First-principles data

compound & system & functional & remark & result \\
\hline
Pd in place of one Si atom in the top plane of the Co/Si-terminated CoSi(100) surface & - & r²SCAN+rVV10 on rescaled rev-vdW-DF2 geometries & the same calculation in rev-vdW-DF2 missed its lab check on pure metals; the slab may have a lower magnetic state; the clean slab may be magnetic & E$_{sub}$ (Pd replacing Si, solid Pd and Si as references) 1.69 eV \\
single Mg_Si defect in the first atomic layer of TiSi(210) (Si/Ti termination) & lattice parameters b < c < a & rev-vdW-DF2 & this method missed its lab check on pure metals & E$_{sub}$ (Mg replacing Si, solid Mg and Si as references) 1.97 eV; segregation energy ΔE$_{seg}$ referenced to a like site 5.0 Å beneath the surface (negative values favour this site) -0.68 eV \\
Nb in place of one Cu atom in the top plane of the Cu(110) surface & - & RPBE on rescaled rev-vdW-DF2 geometries & the same calculation in rev-vdW-DF2 missed its lab check on pure metals & E$_{sub}$ (Nb replacing Cu, solid Nb and Cu as references) 1.99 eV; segregation energy ΔE$_{seg}$ referenced to a like site 3.7 Å beneath the surface (negative values favour this site) 0.83 eV \\
Zn_Ir in a-Ir$_{45}$Ta$_{55}$ & mean across local environments, one per site & r²SCAN & not checked against measurements; a learned potential made the glass; only 2 sites gave a value & energy of substitution with Zn and Ir chemical potentials taken from the bulk elements 0.84 eV \\
one Pt atom replacing one Al atom 2.9 Å under the Al-terminated (100) face of NiAl & - & rev-vdW-DF2 & this method missed its lab check on pure metals; the clean slab may be magnetic & E$_{sub}$ (Pt replacing Al, solid Pt and Al as references) 0.07 eV \\
In_Ti defect at a depth of 4.2 Å in Si-terminated C49-TiSi$_{2}$(021) & axis setting a < c < b & r²SCAN+rVV10 on rescaled rev-vdW-DF2 geometries & the same calculation in rev-vdW-DF2 missed its lab check on pure metals; the real surface would probably be partly covered by its own adatoms & E$_{form}$(In_Ti) with respect to InH$_{3}$(g) − 3/2 H$_{2}$(g) and solid Ti 3.46 eV \\
substitutional Br at the Ru site 4.2 Å below the Al/Ru-terminated RuAl(110) surface & - & RPBE on rescaled rev-vdW-DF2 geometries & the same calculation in rev-vdW-DF2 missed its lab check on pure metals & E$_{sub}$ (Br from HBr(g) − ½H$_{2}$(g), Ru to Ru(s)) 4.04 eV \\
Mo in place of one Si atom 1.6 Å below the Ni/Si-terminated NiSi(010) surface & axes b < a < c & rev-vdW-DF2 & this method missed its lab check on pure metals; a host atom moved far off its site; metastable, as a structure with a displaced host atom lies lower & E$_{sub}$ (Mo replacing Si, solid Mo and Si as references) 1.76 eV; segregation energy ΔE$_{seg}$ referenced to a like site 5.0 Å beneath the surface (negative values favour this site) -1.18 eV \\
Sc in place of one Rh atom in the top plane of the Rh(111) surface & - & r²SCAN+rVV10 on rescaled rev-vdW-DF2 geometries & the same calculation in rev-vdW-DF2 missed its lab check on pure metals; the slab may have a lower magnetic state & E$_{sub}$ (Sc replacing Rh, solid Sc and Rh as references) -2.71 eV; segregation energy ΔE$_{seg}$ referenced to a like site 4.3 Å beneath the surface (negative values favour this site) -0.65 eV \\
H in place of one Al atom 2.2 Å below the Al/Rh-terminated RhAl(110) surface & H sits at the side of the vacancy, whose formation is included & r²SCAN+rVV10 on rescaled rev-vdW-DF2 geometries & the same calculation in rev-vdW-DF2 missed its lab check on pure metals & substitution energy of H for Al, H from gaseous ½ H$_{2}$, Al returned to solid Al 2.97 eV; segregation energy ΔE$_{seg}$ referenced to a like site 4.3 Å beneath the surface (negative values favour this site) -0.02 eV \\
Y_Zr in a-Ni$_{50}$Zr$_{50}$ & mean across local environments, one per site & PBEsol on r²SCAN geometries & not checked against measurements; a learned potential made the glass; only 2 sites gave a value & energy of substitution with Y and Zr chemical potentials taken from the bulk elements 0.40 eV \\
Sn substituting for one Si atom in the first atomic plane of the Si-terminated (10-11) surface of MoSi$_{2}$ in its hexagonal form & - & BEEF-vdW on rescaled rev-vdW-DF2 geometries & the same calculation in rev-vdW-DF2 missed its lab check on pure metals & formation energy of substitutional Sn on the Si site (relative to bulk solid α-Sn and Si) -0.46 eV; segregation energy ΔE$_{seg}$ referenced to a like site 4.5 Å beneath the surface (negative values favour this site) -2.66 eV \\
Na_Ni in a-Ni$_{50}$Ta$_{50}$ & mean across local environments, one per site & RPBE on r²SCAN geometries & not checked against measurements; a learned potential made the glass; only 2 sites gave a value & energy of substitution with Na and Ni chemical potentials taken from the bulk elements 3.71 eV \\
one In atom filling a single Zr vacancy 4.3 Å beneath the Si-terminated (021) facet of ZrSi$_{2}$ & cell axes ordered c < a < b & r²SCAN+rVV10 on rescaled rev-vdW-DF2 geometries & the same calculation in rev-vdW-DF2 missed its lab check on pure metals & E$_{form}$(In_Zr) with respect to InH$_{3}$(g) − 3/2 H$_{2}$(g) and solid Zr 3.16 eV \\
Sc in place of one Si atom 0.4 Å below the Si-terminated TaSi2(10-12) surface & - & rev-vdW-DF2 & this method missed its lab check on pure metals & E$_{sub}$ (Sc replacing Si, solid Sc and Si as references) 0.03 eV; segregation energy ΔE$_{seg}$ referenced to a like site 4.2 Å beneath the surface (negative values favour this site) -1.23 eV \\
one Ir atom replacing one Si atom 3.2 Å under the Si-terminated (110) face of Mo$_{3}$Si & - & BEEF-vdW on rescaled rev-vdW-DF2 geometries & the same calculation in rev-vdW-DF2 missed its lab check on pure metals & E$_{sub}$ (Ir replacing Si, solid Ir and Si as references) 1.07 eV \\
Nb incorporated at one Si lattice site lying 4.2 Å under the mixed Ru/Si termination of CsCl-type RuSi(110) & - & r²SCAN+rVV10 on rescaled rev-vdW-DF2 geometries & the same calculation in rev-vdW-DF2 missed its lab check on pure metals & E$_{sub}$ (Nb replacing Si, solid Nb and Si as references) 0.57 eV \\
single scandium solute atom on a substitutional site 2.2 Å below the (110) surface of niobium & - & rev-vdW-DF2 & this method missed its lab check on pure metals & E$_{sub}$ (Sc replacing Nb, solid Sc and Nb as references) 0.64 eV; segregation energy ΔE$_{seg}$ referenced to a like site 4.6 Å beneath the surface (negative values favour this site) 0.04 eV \\
Zr in place of one Si atom in the top plane of the Si-terminated MnP-type RhSi(011) surface & axes b < a < c & r²SCAN+rVV10 on rescaled rev-vdW-DF2 geometries & the same calculation in rev-vdW-DF2 missed its lab check on pure metals & E$_{sub}$ (Zr replacing Si, solid Zr and Si as references) 0.25 eV \\
Zr_Ti in γ-TiAl(110) (Al termination, site depth 1.3 Å) & planes indexed using the cell with four atoms & r²SCAN+rVV10 on rescaled rev-vdW-DF2 geometries & the same calculation in rev-vdW-DF2 missed its lab check on pure metals; the slab may have a lower magnetic state & E$_{sub}$ (Zr replacing Ti, solid Zr and Ti as references) 0.02 eV; segregation energy ΔE$_{seg}$ referenced to a like site 4.2 Å beneath the surface (negative values favour this site) -0.09 eV \\
single Sb_Ti substitution 4.2 Å below the (100) surface of TiN & - & RPBE on rescaled rev-vdW-DF2 geometries & the same calculation in rev-vdW-DF2 missed its lab check on pure metals & E$_{form}$(Sb_Ti) with respect to SbH$_{3}$(g) − 3/2 H$_{2}$(g) and solid Ti 6.80 eV \\
Re on Ta's site in amorphous Ta39Al14N47 & mean over sites & r²SCAN & not checked against measurements; a learned potential made the glass & energy of substitution with Re and Ta chemical potentials taken from the bulk elements 2.24 eV \\
Au_Ta in a-Ta$_{4}$N & mean across local environments, one per site & RPBE on r²SCAN geometries & not checked against measurements; a learned potential made the glass & energy of substitution with Au and Ta chemical potentials taken from the bulk elements 0.93 eV \\
Zr in place of one N atom 0.8 Å below the N-terminated ε-TaN(10-11) surface & Zr relaxes off the site & BEEF-vdW on rescaled rev-vdW-DF2 geometries & the same calculation in rev-vdW-DF2 missed its lab check on pure metals & ΔE$_{sub}$ for Zr replacing N, bulk Zr and gas-phase NH$_{3}$ − 3/2 H$_{2}$ references 1.80 eV \\
Ti in place of one Mo atom in the top plane of the Mo(111) surface & - & r²SCAN+rVV10 on rescaled rev-vdW-DF2 geometries & the same calculation in rev-vdW-DF2 missed its lab check on pure metals & E$_{sub}$ (Ti replacing Mo, solid Ti and Mo as references) -0.81 eV; segregation energy ΔE$_{seg}$ referenced to a like site 5.2 Å beneath the surface (negative values favour this site) -0.25 eV \\
one hydrogen atom incorporated on the aluminum sublattice in the outermost plane of the aluminum-terminated (110) face of Al$_{3}$Ti & H at the vacancy edge, cost of creating the vacancy included & BEEF-vdW on rescaled rev-vdW-DF2 geometries & the same calculation in rev-vdW-DF2 missed its lab check on pure metals & substitution energy of H for Al, H from gaseous ½ H$_{2}$, Al returned to solid Al 0.95 eV; segregation energy ΔE$_{seg}$ referenced to a like site 5.4 Å beneath the surface (negative values favour this site) -1.42 eV \\
single H-for-Ni substitution in the top atomic plane of a ferromagnetic Ni(111) slab & H at the vacancy edge, cost of creating the vacancy included & RPBE on rescaled rev-vdW-DF2 geometries & the same calculation in rev-vdW-DF2 missed its lab check on pure metals; metastable, as the impurity lies lower away from the site & substitution energy E$_{sub}$, H on Ni site, μ_H = ½ μ(H$_{2}$, gas), μ_Ni = μ(ferromagnetic bulk Ni) 0.76 eV; segregation energy ΔE$_{seg}$ referenced to a like site 4.0 Å beneath the surface (negative values favour this site) -0.66 eV \\
B on W's site in amorphous W39Si23N38 & mean over sites & PBEsol on r²SCAN geometries & not checked against measurements; a learned potential made the glass & energy of substitution with B and W chemical potentials taken from the bulk elements 0.71 eV \\
Zr in place of one Pt atom 4.0 Å below the Si-terminated PtSi(011) surface & axes b < a < c & rev-vdW-DF2 & this method missed its lab check on pure metals & E$_{sub}$ (Zr replacing Pt, solid Zr and Pt as references) 0.54 eV \\
substitutional Ir at the Ti site 5.1 Å below the Si/Ti-terminated Ti$_{5}$Si$_{3}$(0001) surface & - & RPBE on rescaled rev-vdW-DF2 geometries & the same calculation in rev-vdW-DF2 missed its lab check on pure metals & E$_{sub}$ (Ir replacing Ti, solid Ir and Ti as references) 0.39 eV \\
Zn_Zr in a-Zr$_{41}$Si$_{11}$N$_{48}$ & mean across local environments, one per site & r²SCAN & not checked against measurements; a learned potential made the glass & energy of substitution with Zn and Zr chemical potentials taken from the bulk elements 3.13 eV \\
P_Ru in a-Ru$_{50}$Ta$_{50}$ & mean across local environments, one per site & PBEsol on r²SCAN geometries & not checked against measurements; a learned potential made the glass; only 2 sites gave a value & energy of substitution with P and Ru chemical potentials taken from the bulk elements -1.30 eV \\